DFT results

AuClS2 [C2221] was studied in LDA (remark: doubtful: it includes the strain energy of another functional's geometry), where its enthalpy of formation equals -0.2 eV/atom.
palladium dioxide [P-3m1] was studied in rev-vdW-DF2, where its mean atomic volume equals 11 A^3/atom.
Within PBEsol, CSb2Ti6 [P-62m] is found to have a lowest ω_opt(Γ) (< 0 if imaginary) of 105.0 cm⁻¹.
Within r2SCAN, ordered Zr0.5Hf0.5NbN2 [P3m1] is found to have a mean atomic volume of 11 A^3/atom.